Simulation summary

[scalar-relativistic PBE0] isolated neutral Nb–Nb atom pair, lowest-energy spin-unrestricted solution found (remark: unlike r2SCAN's): net number of unpaired spins at a separation of 2 Å = 2
[r2SCAN + one-dimensional multiphonon theory with HSE06 coupling] 4H-SiC [P6_3mc], titanium interstitial, total magnetization (μB): 2 for q = +2, 3 for q = +1 (remark: from an extrapolated curve; other routes probably dominate; depends on where the coupling is taken; such values missed their lab check badly, and real capture can be far faster): direct multiphonon-emission cross section for conduction-band electron capture at 300 K, q = +2 = 2.9e-19 cm²
[r2SCAN with half a core hole] amorphous In-Ga-Zn-O (In:Ga:Zn = 4:1:1), O atom (neighbours Ga at 1.90 Å (which has 5 O), In at 2.12 Å (5 O), In at 2.17 Å (5 O), In at 2.35 Å (5 O); 3.16 Å from the defect) at an O vacancy (charge +2; the missing O was bonded to 2 In and 2 Zn; nearest metals In at 2.0 Å, Zn at 2.4 Å, In at 2.7 Å, Zn at 2.8 Å and In at 3.4 Å), convolved with a 1 eV broadening function, energies calibrated on the observed peak of ZnO (remark: such values missed their lab check; a learned potential made the glass; includes a lasting rearrangement of the glass): O K-edge absorption onset at a cross section of 0.25 Mb = 531.59 eV, normalized first moment of the O K-edge XAS spectrum over 528–548 eV = 538.70 eV, position of the 1st of 3 absorption peaks at the O K edge = 534.5 eV, energy of the 2nd of 3 peaks in the O K-edge XANES = 537.9 eV, hν at O K-edge XAS peak 3 of 3 = 540.8 eV
[r2SCAN+rVV10] Be-doped rock-salt MgO (1 Be replacing Mg in 16 formula units), film orientation: (001), biaxial strain: -1%, space group: Cm, No. 8 (remark: not checked against measurements): strain energy with respect to the stress-free structure = 3.8 meV per formula unit, mean of the two in-plane principal stresses (tension taken as positive) = -3.4 GPa